With DFT-LDA, we obtain for Rb3KZn2SnPb (Pm) (remark: doubtful: it includes the strain energy of another functional's geometry) an energy of mixing from Rb3KZn2Pb2 and Rb3KZn2Sn2 in the Pm structure of 0.296 meV/atom.